DFT results

| Compound | Space group | Case | Method | Result |
|---|---|---|---|---|
| orthorhombic ordered Si0.5Ge0.5 | Amm2 | - | HSE06 | longest Si bond length in the first coordination shell 2.412 angstrom |
| orthorhombic ordered Si0.5Ge0.125Sn0.375 | Cmm2 | - | r²SCAN | longest Si bond length in the first coordination shell 2.589 angstrom |
| TiGaSi | Cmcm | +1.6% uniaxial strain along [010] | r²SCAN | longest Si bond length in the first coordination shell 3.215 angstrom; average strain perpendicular to the loading direction -0.300 % |
| orthorhombic ordered Sn0.25Si0.25Ge0.5 | Pmm2 | uniaxial [100] strain of -1.6% | r²SCAN | longest Si bond length in the first coordination shell 2.575 angstrom; average strain perpendicular to the loading direction 0.353 % |
| monoclinic ordered Ge0.25Si0.75 | P2/m | -1.5% isotropic strain within the (010) plane | HSE06 | longest Si bond length in the first coordination shell 2.386 angstrom; εzz (z normal to the (010) plane) 0.718 % |
| orthorhombic Hf2PdSi2 | Immm | under 3 GPa | r²SCAN | longest Si bond length in the first coordination shell 2.412 angstrom; volume change -1.677 % |
| thortveitite (Sc2Si2O7) | C2/m | -0.5% uniaxial strain along [001] | r²SCAN | longest Si bond length in the first coordination shell 1.632 angstrom; average strain perpendicular to the loading direction 0.168 % |
| orthorhombic Si3C | Pmn21 | -1% isotropic strain within the (100) plane | PBEsol | longest Si bond length in the first coordination shell 1.957 angstrom; εzz (z normal to the (100) plane) 0.839 % |
| orthorhombic TiSiO4 | Cmmm | under 5 GPa | r²SCAN | longest Si bond length in the first coordination shell 1.800 angstrom; volume change -1.788 % |
| FeB-type TiSi | Pnma | -0.8% biaxial strain in the (100) plane | r²SCAN | longest Si bond length in the first coordination shell 2.755 angstrom; εzz (z normal to the (100) plane) 0.672 % |
| PbSi3CGe3 | Amm2 | - | r²SCAN | longest Si bond length in the first coordination shell 2.133 angstrom |
| orthorhombic Si2CN4 | Aea2 | -1% isotropic strain within the (001) plane | r²SCAN | longest Si bond length in the first coordination shell 1.721 angstrom; εzz (z normal to the (001) plane) 0.265 % |